{"compound": "Na4GaCl5 (sodium gallium chloride)", "space_group": "C2/m", "method": "WC", "remark": "doubtful: it includes the strain energy of another functional's geometry", "E_f [eV atom⁻¹]": -1.61}